Simulation summary

When face-centered cubic iridium (+4.5% [110]/[001] shear strain) is calculated with MEAM (force field), the strain-induced change in total energy is 24.15 meV per atom and the σ_shear is 12.15 GPa. We ran PBEsol on HfRh₄In₂Si (space group P4/mmm) (-2% isotropic strain within the (001) plane) (remark: doubtful) and found that its strain-induced change in total energy is 7.849 meV per atom. When Ga₄TiO₈ (space group C2/m) (+1.5% [001]/[010] shear strain) is calculated with GFN1-xTB (tight binding) (remark: doubtful: it relaxed to a cell whose proportions differ from the given one's by over 8%), the strain-induced change in total energy is 0.317 meV per atom and the σ_shear is 0.562 GPa. We ran PET-OMat-S (machine-learned potential) on Ru₄CoPtAl₆ (space group P4/mmm) (+0.5% isotropic strain within the (001) plane) and found that its strain-induced change in total energy is 0.640 meV per atom and its ⟨σ_∥⟩ (tension positive) is 1.524 GPa. When Cd₃Zn₅Se₄Te₄ (space group R3m) (-2.25% strain along [0001], no Poisson relaxation) is calculated with PET-OMAD-S (machine-learned potential), the strain-induced change in total energy is 4.093 meV per atom and the uniaxial stress (tension positive) is -2.176 GPa. When In₆AsP₅ (space group P31m) (+3% [112̄0]/[11̄00] shear strain) is calculated with GFN1-xTB (tight binding), the strain-induced change in total energy is 1.749 meV per atom and the σ_shear is 0.715 GPa. When FeCo2Ge4 (space group C2/m) (+1.6% biaxial strain in the (001) plane) is calculated with MACE-MPA-0 (machine-learned potential), the strain-induced change in total energy is 3.499 meV per atom and the ⟨σ_∥⟩ (tension positive) is 2.311 GPa. We ran SevenNet-0 (machine-learned potential) on MoPt5Cu4 (space group P4/mmm) (+2% biaxial strain in the (001) plane) and found that its strain-induced change in total energy is 7.750 meV per atom and its ⟨σ_∥⟩ (tension positive) is 4.035 GPa. We ran MACE-MPA-0 (machine-learned potential) on Fe₂Co₃Ga (space group P3̄m1) (+2% isotropic strain within the (0001) plane) and found that its strain-induced change in total energy is 12.79 meV per atom and its ⟨σ_∥⟩ (tension positive) is 8.403 GPa. When indium trifluoride (InF₃) (space group R3̄c) (-1% isotropic strain within the (0001) plane) is calculated with PBEsol (remark: doubtful: the pseudopotential, basis or grid may have caused an error), the strain-induced change in total energy is 0.442 meV per atom and the ⟨σ_∥⟩ (tension positive) is -0.149 GPa. When tantalum heminitride (Ta₂N) (space group P3̄1m) (ε_[11̄00] = -2.4%, uniaxial) is calculated with r2SCAN+SOC (remark: doubtful), the strain-induced change in total energy is 8.629 meV per atom. We ran r2SCAN on MgZn₂O₃ (space group I4̄m2) (-1% isotropic strain within the (110) plane) and found that its strain-induced change in total energy is 0.801 meV per atom and its ⟨σ_∥⟩ (tension positive) is -1.071 GPa. We ran PBEsol on spinel trigermanium tetranitride (-2.4% isotropic strain within the (110) plane) (remark: doubtful: two programs disagree under PBEsol) and found that its strain-induced change in total energy is 21.22 meV per atom. When InGaZnO4 (space group R3m) (+3% shear strain between [11-20] and [1-100]) is calculated with PBEsol, the strain-induced change in total energy is 1.792 meV per atom and the σ_shear is 1.674 GPa. When C₄H₂₀Cl₆Ir₂O₆ (space group P1̄) (+1.6% isotropic strain within the (001) plane) is calculated with SevenNet-0+D3(BJ) (machine-learned potential), the strain-induced change in total energy is 0.500 meV per atom and the ⟨σ_∥⟩ (tension positive) is 0.428 GPa. When Fe4CoGa5 (space group P4/mmm) (+1% biaxial strain in the (001) plane) is calculated with SevenNet-l3i5 (machine-learned potential), the strain-induced change in total energy is 0.666 meV per atom and the ⟨σ_∥⟩ (tension positive) is 0.833 GPa. We ran PBEsol on BaMg₂AgSi (space group I4mm) (+1% isotropic strain within the (001) plane) and found that its strain-induced change in total energy is 0.992 meV per atom and its ⟨σ_∥⟩ (tension positive) is 0.694 GPa. When TiZr₃S₄Se₄ (space group P3m1) (ε_[11̄00] = +1%, uniaxial) is calculated with rev-vdW-DF2, the strain-induced change in total energy is 0.760 meV per atom and the uniaxial stress (tension positive) is 1.146 GPa. When Sb4Te4Se3S (space group P1) (-2% uniaxial strain along [010]) is calculated with PBEsol, the strain-induced change in total energy is 1.274 meV per atom and the uniaxial stress (tension positive) is -0.691 GPa. When rock-salt tantalum(IV) carbide (-1.6% isotropic strain within the (001) plane) is calculated with MACE-MPA-0 (machine-learned potential), the strain-induced change in total energy is 15.74 meV per atom and the ⟨σ_∥⟩ (tension positive) is -14.64 GPa. When Z phase (NbCrN) (ε_[110] = +0.5%, uniaxial) is calculated with MACE-MPA-0 (machine-learned potential), the strain-induced change in total energy is 0.365 meV per atom and the uniaxial stress (tension positive) is 2.052 GPa. We ran PET-MAD-S 1.6 (machine-learned potential) on Nb9AsO25 (space group P4/n) (-1.5% uniaxial strain along [110]) and found that its strain-induced change in total energy is 1.922 meV per atom and its uniaxial stress (tension positive) is -2.957 GPa. When cubic LaAlO3 (space group Pm-3m) (-1% biaxial strain in the (001) plane) is calculated with PBEsol+D3(BJ), the strain-induced change in total energy is 2.973 meV per atom and the ⟨σ_∥⟩ (tension positive) is -4.681 GPa. When ZrPtS4 (space group P2/m) (+0.5% uniaxial strain along [001]) is calculated with rVV10, the strain-induced change in total energy is 0.131 meV per atom and the uniaxial stress (tension positive) is 0.403 GPa. We ran MACE-MPA-0 (machine-learned potential) on Li2MnCl4 (space group I-42m) (+2.4% biaxial strain in the (001) plane) and found that its strain-induced change in total energy is 1.077 meV per atom and its ⟨σ_∥⟩ (tension positive) is 0.267 GPa. We ran PET-MAD-S 1.6 (machine-learned potential) on a sheet of Ge₂SeTe (uniaxially strained by +3% along a shortest lattice vector) (remark: doubtful: it relaxed to a cell whose proportions differ from the given one's by over 8%) and found that its strain-induced change in total energy is 4.095 meV per atom and its uniaxial membrane stress (negative in compression) is 0.847 N/m. We ran OFR2 on Sr2Pt4AgSb3 (space group P-4m2) (-4.5% uniaxial strain along [001]) (remark: doubtful) and found that its strain-induced change in total energy is 8.914 meV per atom. When Ga2TeSe (space group P63mc) (+1.6% biaxial strain in the (0001) plane) is calculated with rev-vdW-DF2, the strain-induced change in total energy is 3.506 meV per atom and the ⟨σ_∥⟩ (tension positive) is 1.330 GPa. We ran PET-OMAD-S (machine-learned potential) on Ti3Pt4Bi4 (space group I-42m) (-1% biaxial strain in the (100) plane) and found that its strain-induced change in total energy is 1.771 meV per atom and its ⟨σ_∥⟩ (tension positive) is -1.244 GPa. We ran SevenNet-0 (machine-learned potential) on YZrTiNi9 (space group R3m) (-2% biaxial strain in the (0001) plane) and found that its strain-induced change in total energy is 9.324 meV per atom and its ⟨σ_∥⟩ (tension positive) is -5.715 GPa. We ran HSE06 on RuAl2 (space group I4/mmm) (+1% uniaxial strain along [001], other dimensions held) and found that its strain-induced change in total energy is 0.982 meV per atom and its uniaxial stress (tension positive) is 2.851 GPa. We ran r2SCAN-L on Cd3In (space group Pm-3m) (+0.8% biaxial strain in the (001) plane) (remark: doubtful) and found that its strain-induced change in total energy is 0.580 meV per atom.